Computed values

Compound, Symmetry, System, Functional, Remark, ΔE_sub [eV]
Al2PdPtBa, Cmme, "substitutional Sr impurity at the Ba site, 1 of 6 replaced", GGA-PBEsol, -, -0.36
Sc2K2As2O, I4/mmm, "substitutional Sr impurity at the K site, 1 of 10 replaced", GGA-PBEsol, -, -1.27
BiZn3Pd12, P4/mmm, "substitutional Cu impurity at the Zn site (site 2 of 2), 1 of 6 replaced", N12, doubtful: it includes the strain energy of another functional's geometry, 1.07
Ti3Se4, P63/m, "W substituting for Ti, 1 in 12", r²SCAN, -, 2.88
Cd3SeTe2, Cm, "substitutional Sb impurity at the Te site (site 3 of 4), 1 of 12 replaced", DFT-LDA, doubtful: it includes the strain energy of another functional's geometry, 1.53
Ti2ZrMoSe8, -, "S substituting for Se (next to 1 Mo and 2 Ti) in a sheet, 1 in 16", GGA-PBEsol, -, -0.35
Au2RhSr8, C2/m, "substitutional Ag impurity at the Au site, 1 of 6 replaced", r²SCAN+SOC, doubtful: it includes the strain energy of another functional's geometry, 1.27
IrPTe, Pca21, "substitutional S impurity at the P site, 1 of 8 replaced", r²SCAN+D3(BJ), -, 1.01
HgSnS2, P-3m1, "substitutional Pb impurity at the Sn site, 1 of 9 replaced", DFT-LDA, doubtful: it relaxed to a cell whose proportions differ from the given one's by over 8%, 0.90
MgSc6In, P4/mmm, "Cd substituting for Sc (next to 2 In, 2 Mg and 8 Sc), 1 in 24", GGA-PBEsol, -, -0.29
Mo3TiTe8, Pmm2, "substitutional Bi impurity at the Te site (site 3 of 4), 1 of 16 replaced", DFT-LDA, doubtful: it includes the strain energy of another functional's geometry, 1.15
Ti2As, Pnma, "substitutional Ga impurity at the As site, 1 of 8 replaced", HSE, -, 2.16
NbSe2, P63/mmc, "substitutional S impurity at the Se site (site 2 of 2), 1 of 32 replaced", PET-OMat-S (machine-learned potential), doubtful: it includes the strain energy of another functional's geometry, -0.19
ReSTe, F-43m, "substitutional Rh impurity at the Re site, 1 of 16 replaced", r²SCAN, -, 0.80
ZnCoY2, Fm-3m, "substitutional Cu impurity at the Co site, 1 of 8 replaced", AM05, doubtful: it includes the strain energy of another functional's geometry, -0.40
In7As4Sb3, R3, "Si substituting for As (site 2 of 2), 1 in 8", MS-PBEl, doubtful: it includes the strain energy of another functional's geometry, 1.57
SnVS2Se2, P-3m1, "substitutional In impurity at the Sn site, 1 of 4 replaced", r²SCAN+D3(BJ), -, 0.31
ordered GaTe0.25S0.75, Cm, "substitutional I impurity at the S site (site 1 of 3), 1 of 12 replaced", PET-OMat-S (machine-learned potential), doubtful: it includes the strain energy of another functional's geometry, 0.83
Ru3PtAl4, Pmmm, "Si substituting for Al (next to 6 Al and 8 Ru), 1 in 16", GGA-PBEsol, -, -0.43
Ga2S2Te, I41md, "Cl substituting for Te, 1 in 6", DFT-LDA, doubtful: it includes the strain energy of another functional's geometry, 0.08
CaCdC2O6, R-3, "Ag substituting for Ca, 1 in 4", GGA-PBEsol, -, 7.69
Y3NiIn2Ga3, P31m, "Cd substituting for Ga, 1 in 9", DFT-LDA, doubtful: it includes the strain energy of another functional's geometry, 0.39
Sn4AsSeS2, P2/m, "substitutional Br impurity at the S site (site 1 of 2), 1 of 8 replaced", GGA-PBEsol, -, -0.02
Sr2Au3Sn4Ge, C222, "Pt substituting for Au (5-fold site), 1 in 9", HSE, -, -1.00
Sb2Se2Te, R3m, "substitutional S impurity at the Se site (6-fold site), 1 of 14 replaced", GAM, doubtful: it includes the strain energy of another functional's geometry, 0.08
Ta2CrB2, P4/mbm, "C substituting for B, 1 in 12", r²SCAN+rVV10, -, 1.18
CaPd2Sb, Pnma, "Ba substituting for Ca, 1 in 8", SevenNet-l3i5 (machine-learned potential), -, 0.20
IrRu3, P63/mmc, "substitutional Fe impurity at the Ru site, 1 of 18 replaced", GGA-PBEsol, -, 0.16
Al3Cu3Ti2, Pmmm, "substitutional In impurity at the Al site (site 2 of 3), 1 of 12 replaced", HSE, doubtful: it includes the strain energy of another functional's geometry, 0.55
kesterite-type SnZnCu2Se4, -, "substitutional S impurity at the Se site, 1 of 20 replaced", WC, doubtful: it includes the strain energy of another functional's geometry, -0.49
VW5Mo6, Immm, "Pb substituting for Mo (next to 2 V and 6 W), 1 in 12", HSE, -, 3.11
β-Mn-type Al2Mo3C, -, "substitutional Cd impurity at the Mo site, 1 of 12 replaced", WC, doubtful: it includes the strain energy of another functional's geometry, 2.01